Calculated properties

Within DFT (PBEsol), Ta2AlN3 [P-6] is found to have a computed bandgap of 0.00 eV. dolomite CaMgC2O6 [R-3] (-3.6% biaxial strain in the (0001) plane) was studied in PET-OMAD-S (machine-learned potential), where its strain energy per atom equals 18.16 meV/atom and its mean in-plane stress (negative in compression) equals -7.793 GPa. CaScGa8 [C2/m, monoclinic] was studied in PET-OMat-S (machine-learned potential), where its lowest zone-centre optic mode frequency (negative when imaginary) equals 34.12 cm⁻¹. Within rev-vdW-DF2, InAlB2N4 [P-6m2, hexagonal] (using the GaAlB2N4 cell parameters) (remark: doubtful) is found to have a density of states N(E) averaged over approximately E_F ± 0.2 eV of 0.152 states/eV per atom.